Simulation summary

compound; symmetry; theory; lowest zone-center optical phonon frequency (negative if imaginary) [cm⁻¹]
WPd3; Pm-3n; PBEsol; 67.18